Simulation summary

Compound  Symmetry  Method  Net magnetic moment [μB/atom]
AgMgScS3  Imm2  r2SCAN+rVV10  0.00